First-principles data

ZrTi4Ni2 (Cmmm) was studied in r2SCAN, where its field gradient Vzz (Zr) equals 1.25 ×10²¹ V/m², its field gradient's asymmetry (Zr) equals 0.90, its quadrupole coupling size (Zr) equals 5.30 MHz, its highest NQR line (Zr) equals 1.43 MHz, its field gradient Vzz (Ni) equals -0.39 ×10²¹ V/m² and its field gradient's asymmetry (Ni) equals 0.61.